First-principles data

Crystal; System; Method; Remark; Initial-state contribution to the Zn 1s binding energy shift from the average over Zn atoms in the defect-free film [eV]; Initial-state ΔBE(Zn 1s) vs. the same atom without the defect [eV]
amorphous In-Zn oxide (In:Zn = 1:5); "Zn atom (bonded to 4 O; 3.29 Å from the defect) at an O vacancy (charge +2; the missing O was bonded to 4 Zn; nearest metals Zn at 1.7 Å, Zn at 2.4 Å, Zn at 2.7 Å, Zn at 2.9 Å and In at 3.1 Å)"; r2SCAN; "not checked against measurements; a learned potential made the glass; includes a lasting rearrangement of the glass; without the cell's charged background, about 0.2 eV higher per unit of positive charge; with the core hole its sign may differ"; 0.11; -0.05